Computed values

perovskite SrZrO3 with 1 Y for Zr and 1 interstitial H in 8 formula units, lowest arrangement found, stress-free, space group P1, pseudocubic axes a ≤ b ≤ c; PBEsol on r²SCAN+rVV10 geometries (remark: not checked against measurements); average Born effective charge of H along the a axis: 1.30 e; average H Born charge Z* parallel to b: 0.33 e; mean hydrogen Born dynamical charge along c: 0.28 e